When the (0001) facet of rhombohedral Ni₃Se₂ (d_slab = 4.7 Å) is calculated with LDA, the work function is 5.26 eV.